crystal; symmetry; theory; remark; result
Co3CuTaTi; R3m; r2SCAN; doubtful: the cells may be in different spin or electronic states, so their differences needn't come from the stated change; "density 10.51 g cm⁻³; mean nearest-neighbor separation 2.462 Å; lattice parameter a 4.762 Å; length of lattice vector c 11.33 Å; average of the 16 shortest interatomic distances from the Ti site 2.796 Å"
Hf4Se8Te2Ti; P3m1; r²SCAN+rVV10; -; "density 7.114 g cm⁻³; mean nearest-neighbor separation 2.674 Å; lattice parameter a 3.755 Å; length of lattice vector c 31.52 Å; average of the 6 shortest interatomic distances from the Ti site 2.602 Å"